DFT results

ludwigite-type Cu2FeO2(BO3); harmonic phonons (r2SCAN+U, with PBEsol+U's Born charges); RMS displacement of Cu along one axis at 298 K (r2SCAN+U) 0.075 Å; mean copper vibration frequency ⟨ω⟩ at the r²SCAN+U level 208 cm-1